Calculated properties

formula; symmetry; case; method; remark; result
WGe₂; I4/mmm; positive charge carriers (holes); r²SCAN with spin–orbit coupling; The undoped crystal's own electrons and holes change the coefficient by 10 μV/K or more up to 10²¹ per cm³ at 300 K, up to 10²¹ at 600 K and up to 10²¹ at 900 K, and the second set's often at heavier doping and lower temperature too. Those values, of which some even have their sign reversed, hang on the overlap, and on giving electrons and holes the same relaxation time. HSE06 gives these bands no gap; "thermoelectric power at room temperature and a carrier density of 1e+18 cm⁻³ -6 uV/K; thermoelectric power at room temperature and a carrier density of 1e+19 cm⁻³ -5 uV/K; thermoelectric power at room temperature and a carrier density of 1e+20 cm⁻³ -3 uV/K; thermoelectric power at room temperature and a carrier density of 1e+21 cm⁻³ 10 uV/K"
MgGa₂Se₄; I4̄; electron carriers; r²SCAN with spin–orbit coupling; -; "thermoelectric power at room temperature and a carrier density of 1e+18 cm⁻³ -299 uV/K; thermoelectric power at room temperature and a carrier density of 1e+19 cm⁻³ -125 uV/K; thermoelectric power at room temperature and a carrier density of 1e+20 cm⁻³ -34 uV/K"
CuAu-ordered In₀.₅Ga₀.₅P; P4̄m2; positive charge carriers (holes); r²SCAN with spin–orbit coupling; -; "thermoelectric power at room temperature and a carrier density of 1e+18 cm⁻³ 466 uV/K; thermoelectric power at room temperature and a carrier density of 1e+19 cm⁻³ 278 uV/K; thermoelectric power at room temperature and a carrier density of 1e+20 cm⁻³ 124 uV/K; thermoelectric power at room temperature and a carrier density of 1e+21 cm⁻³ 46 uV/K"
S; P3₂21; positive charge carriers (holes); r²SCAN with spin–orbit coupling; -; "thermoelectric power at room temperature and a carrier density of 1e+18 cm⁻³ 610 uV/K; thermoelectric power at room temperature and a carrier density of 1e+19 cm⁻³ 414 uV/K; thermoelectric power at room temperature and a carrier density of 1e+20 cm⁻³ 233 uV/K; thermoelectric power at room temperature and a carrier density of 1e+21 cm⁻³ 98 uV/K"
Cu₂ZrTeSeS; C2/m; electron carriers; r²SCAN with spin–orbit coupling; The undoped crystal's own electrons and holes change the coefficient by 10 μV/K or more up to 10¹⁸ per cm³ at 300 K, up to 10¹⁹ at 600 K and up to 10²⁰ at 900 K, and the second set's often at heavier doping and lower temperature too. Those values, of which some even have their sign reversed, hang on the gap, and on giving electrons and holes the same relaxation time. r2SCAN usually makes a gap too narrow. HSE06 gives these bands a gap of 0.70 eV; "thermoelectric power at room temperature and a carrier density of 1e+18 cm⁻³ -483 uV/K; thermoelectric power at room temperature and a carrier density of 1e+19 cm⁻³ -304 uV/K; thermoelectric power at room temperature and a carrier density of 1e+20 cm⁻³ -128 uV/K; thermoelectric power at room temperature and a carrier density of 1e+21 cm⁻³ -18 uV/K"
HfOSe; P213; electrons; HSE06 with spin–orbit coupling; -; "thermoelectric power at room temperature and a carrier density of 1e+18 cm⁻³ -583 uV/K; thermoelectric power at room temperature and a carrier density of 1e+19 cm⁻³ -387 uV/K; thermoelectric power at room temperature and a carrier density of 1e+20 cm⁻³ -206 uV/K; thermoelectric power at room temperature and a carrier density of 1e+21 cm⁻³ -91 uV/K"
monazite-type CaSO₄; -; positive charge carriers (holes); HSE06 with spin–orbit coupling; The holes are so heavy that they may hop rather than move in bands, which the calculation assumes; "thermoelectric power at room temperature and a carrier density of 1e+18 cm⁻³ 747 uV/K; thermoelectric power at room temperature and a carrier density of 1e+19 cm⁻³ 549 uV/K; thermoelectric power at room temperature and a carrier density of 1e+20 cm⁻³ 351 uV/K; thermoelectric power at room temperature and a carrier density of 1e+21 cm⁻³ 161 uV/K"
ordered Ba₀.₂Sr₀.₈O; C2/m; positive charge carriers (holes); r²SCAN with spin–orbit coupling; -; "thermoelectric power at room temperature and a carrier density of 1e+18 cm⁻³ 706 uV/K; thermoelectric power at room temperature and a carrier density of 1e+19 cm⁻³ 508 uV/K; thermoelectric power at room temperature and a carrier density of 1e+20 cm⁻³ 316 uV/K; thermoelectric power at room temperature and a carrier density of 1e+21 cm⁻³ 156 uV/K"
double perovskite Sr₂CaTeO₆; -; positive charge carriers (holes); HSE06 with spin–orbit coupling; The holes are so heavy that they may hop rather than move in bands, which the calculation assumes; "thermoelectric power at room temperature and a carrier density of 1e+18 cm⁻³ 777 uV/K; thermoelectric power at room temperature and a carrier density of 1e+19 cm⁻³ 579 uV/K; thermoelectric power at room temperature and a carrier density of 1e+20 cm⁻³ 382 uV/K; thermoelectric power at room temperature and a carrier density of 1e+21 cm⁻³ 192 uV/K"
Hg₃BeS₄; I4̄2m; positive charge carriers (holes); HSE06 with spin–orbit coupling; -; "thermoelectric power at room temperature and a carrier density of 1e+18 cm⁻³ 544 uV/K; thermoelectric power at room temperature and a carrier density of 1e+19 cm⁻³ 348 uV/K; thermoelectric power at room temperature and a carrier density of 1e+20 cm⁻³ 175 uV/K; thermoelectric power at room temperature and a carrier density of 1e+21 cm⁻³ 77 uV/K"
CsBi₂Br₇; P1̄; electron carriers; r²SCAN with spin–orbit coupling; -; "thermoelectric power at room temperature and a carrier density of 1e+18 cm⁻³ -690 uV/K; thermoelectric power at room temperature and a carrier density of 1e+19 cm⁻³ -492 uV/K; thermoelectric power at room temperature and a carrier density of 1e+20 cm⁻³ -292 uV/K; thermoelectric power at room temperature and a carrier density of 1e+21 cm⁻³ -77 uV/K"
ordered Sc₀.₁₂₅Al₀.₈₇₅N; Cm; electron carriers; r²SCAN with spin–orbit coupling; -; "thermoelectric power at room temperature and a carrier density of 1e+18 cm⁻³ -345 uV/K; thermoelectric power at room temperature and a carrier density of 1e+19 cm⁻³ -161 uV/K; thermoelectric power at room temperature and a carrier density of 1e+20 cm⁻³ -59 uV/K; thermoelectric power at room temperature and a carrier density of 1e+21 cm⁻³ -32 uV/K"
hexagonal GeSb₂Te₄; R3̄m; electron carriers; r²SCAN with spin–orbit coupling; The undoped crystal's own electrons and holes change the coefficient by 10 μV/K or more up to 10¹⁸ per cm³ at 300 K, up to 10¹⁹ at 600 K and up to 10²⁰ at 900 K, and the second set's often at heavier doping and lower temperature too. Those values, of which some even have their sign reversed, hang on the gap, and on giving electrons and holes the same relaxation time. r2SCAN usually makes a gap too narrow. HSE06 gives these bands a gap of 0.21 eV; "thermoelectric power at room temperature and a carrier density of 1e+18 cm⁻³ -172 uV/K; thermoelectric power at room temperature and a carrier density of 1e+19 cm⁻³ -143 uV/K; thermoelectric power at room temperature and a carrier density of 1e+20 cm⁻³ -68 uV/K; thermoelectric power at room temperature and a carrier density of 1e+21 cm⁻³ -65 uV/K"
TmP5; P21/m; electrons; HSE06 hybrid DFT; -; "thermoelectric power at room temperature and a carrier density of 1e+18 cm⁻³ -430 uV/K; thermoelectric power at room temperature and a carrier density of 1e+19 cm⁻³ -235 uV/K; thermoelectric power at room temperature and a carrier density of 1e+20 cm⁻³ -73 uV/K"
Rb₂BeF₄; Pnma; electron carriers; HSE06 with spin–orbit coupling; -; "thermoelectric power at room temperature and a carrier density of 1e+18 cm⁻³ -405 uV/K; thermoelectric power at room temperature and a carrier density of 1e+19 cm⁻³ -214 uV/K; thermoelectric power at room temperature and a carrier density of 1e+20 cm⁻³ -68 uV/K"
Ba₃P₁₄; P2₁/c; electron carriers; HSE06 with spin–orbit coupling; -; "thermoelectric power at room temperature and a carrier density of 1e+18 cm⁻³ -539 uV/K; thermoelectric power at room temperature and a carrier density of 1e+19 cm⁻³ -345 uV/K; thermoelectric power at room temperature and a carrier density of 1e+20 cm⁻³ -184 uV/K; thermoelectric power at room temperature and a carrier density of 1e+21 cm⁻³ -58 uV/K"